Calculated properties

compound & space group & functional & remark & result \\
\hline
Li$_2$ErTmS$_4$ & P2/m & HSE06 & 4f levels left out & theoretical band gap 2.9 eV \\
TlCeHgSe3 & Cmcm & r²SCAN+rVV10 & - & energy above hull 18 meV/atom; cohesive energy 3.71 eV/atom; density 7.48 g/cm³; formation energy with spin-orbit coupling -1.099 eV/atom \\
RbCaBiCl6 & P-31c & r²SCAN+rVV10 & - & distance to the next valence band 0.00 eV \\
SbI$_2$F$_6$ & P$\bar{1}$ & HSE06 & - & theoretical band gap 1.2 eV \\
KMg$_3$(CO$_3$)$_4$ & R32 & r2SCAN & - & resistivity times mean free path along worst axis 920 ×10⁻¹⁶ Ω m²; spin polarisation of current -100 % \\
CaAu$_2$Al & Pnma & r2SCAN & - & quadrupole coupling size (Al) 7.50 MHz; highest NQR line (Al) 2.25 MHz \\
Rb$_6$ZnBr$_8$ & R$\bar{3}$ & r²SCAN+rVV10 & - & volume 36 Å³ per atom \\
Ba$_2$PuTcO$_6$ & Fm$\bar{3}$m & r²SCAN+U & - & energy above hull 5 meV/atom; density 7.86 g/cm³ \\
PdSnTe$_3$ & C2/m & r²SCAN+rVV10 & - & gap slope with pressure -178 meV/GPa; theoretical gap slope with log volume 3.94 eV; theoretical least direct gap slope with log volume 2.39 eV; hydrostatic bulk modulus 22.1 GPa \\
Hf2FeRh & P4/mmm & r2SCAN & - & unscreened plasma energy of free electrons 4.76 eV; least unscreened plasma energy over polarisations 4.37 eV; lowest plasmon 13.11 eV; sunlight absorbed by an opaque piece 44 %; daylight through a 10 nm film 25 %; width of hyperbolic range 0.00 eV \\
La$_2$PtCu$_3$Sn$_4$ & P$\bar{4}$m2 & r2SCAN & - & nearest neighbours (Cu–Sn) 2.55 Å; nearest neighbours (Pt–Sn) 2.65 Å; nearest neighbours (La–Pt) 3.40 Å \\
PbHfGeO$_5$ & C2/c & r2SCAN & - & field gradient Vzz (Ge) 2.31 ×10²¹ V/m²; field gradient's asymmetry (Ge) 0.12; quadrupole coupling size (Ge) 10.9 MHz; highest NQR line (Ge) 1.82 MHz \\
KCaBiF6 & P-6 & r2SCAN & - & quadrupole coupling size (Ca) 3.18 MHz; highest NQR line (Ca) 0.682 MHz; field gradient Vzz (Bi) 2.76 ×10²¹ V/m²; field gradient's asymmetry (Bi) 0.00; quadrupole coupling size (Bi) 28.1 MHz; highest NQR line (Bi) 4.69 MHz \\
C-type Gd$_2$O$_3$ & - & r²SCAN shifted to the HSE06 gap & - & onset of direct absorption at 10 per μm 5.90 eV; direct absorption at 589 nm 0.00 per μm; efficiency of an ideal solar cell 0.5 μm thick by direct absorption 0.0 % \\
SrCa2ZnSe4 & Cmcm & r²SCAN+rVV10 & - & energy above hull 68 meV/atom; cohesive energy 4.26 eV/atom; density 4.40 g/cm³ \\
CrMoF$_6$ & R$\bar{3}$ & HSE06 & - & sizes of the largest moments within atomic spheres (Cr) 2.40 μB; sizes of the largest moments within atomic spheres (Mo) 1.76 μB \\
Ba$_2$B$_2$O$_5$ & Immm & r²SCAN + SOC & - & r2SCAN gap with the coupling 3.47 eV \\
MgCrVO$_4$ & Imma & r²SCAN+U shifted to the HSE06 gap & - & onset of direct absorption at 1 per μm 3.00 eV; theoretical onset above band gap 0.33 eV; onset of direct absorption at 10 per μm 3.03 eV; direct absorption at 589 nm 0.00 per μm; efficiency of an ideal solar cell 0.5 μm thick by direct absorption 3.7 % \\
Y$_2$AuZn$_3$Ga$_4$ & P$\bar{4}$m2 & r2SCAN & - & electrons per atom (filled shells, Ga 4s) 1.3; band centre from the Fermi level (filled shells, Ga 4s) -6.86 eV; electrons per atom (filled shells, Ga 4p) 2.8; band centre from the Fermi level (filled shells, Ga 4p) -3.21 eV \\
elpasolite Cs$_2$KYbF$_6$ & - & HSE06 & - & theoretical least direct gap 6.81 eV \\
MoMnSi & P-62m & r2SCAN & - & nearest neighbours (Mn–Si) 2.35 Å; nearest neighbours (Mo–Si) 2.59 Å \\
BaNd$_2$NiO$_5$ & Immm & r²SCAN+U & - & electron mass (along c) 0.58 m_e; electron mass (along b) 0.89 m_e; electron mass (along a) 2.2 m_e \\
La$_3$Ni$_3$Cu & Cmcm & r2SCAN & - & colour CIELAB (L*) 80; colour CIELAB (a*) 0.00; colour CIELAB (b*) 0.00; colour CIELAB (C*) 0.00 \\
Ti4ZnGeN2 & P-6m2 & r2SCAN & - & resistivity times mean free path along worst axis 45.5 ×10⁻¹⁶ Ω m² \\